Br2 O1 Y2, neutral O-site vacancy in a sheet, calculated in a cell of 20 atoms
functional: AM05
remark: doubtful
work function: 4.12 eV

CsCrTe2 (space group C2/m)
functional: PBEsol+SOC
calculated band gap: 0.18 eV

(100) Cr1 Rh1 surface (space group No. 65), 11.4 Å slab
functional: LDA
work function: 5.06 eV

CaScMg4Cu4 (space group P-1)
functional: LDA
volume: 19.0 Å³/atom

SnGeSi4 (space group P3m1), Mg substituting for Sn (next to 1 Ge and 3 Si), 1 in 6
functional: MACE-MPA-0 (machine-learned potential)
substitution energy: 0.50 eV

Cd3HgZn3S7 (space group R3m), neutral Cd vacancy (site 2 of 3), 42-atom cell
functional: PBEsol
remark: doubtful: the moment doesn't fit the electron count, so bands are partly filled on this k-mesh
net spin moment of the cell: 0.962 μB
largest spin moment on one atom: 0.133 μB

Mo1 Nb3 (space group No. 123), neutral Mo-site vacancy, Mo-rich case, periodic cell with 32 atoms
functional: PET-OMat-S (machine-learned potential)
defect formation energy: 2.91 eV

Bi3 Cu1 Hf2 (space group No. 115), neutral Bi self-interstitial, 24-atom simulation cell, with respect to the elemental phases
functional: optB88-vdW
remark: doubtful: it includes the strain energy of another functional's geometry
defect formation energy: 1.52 eV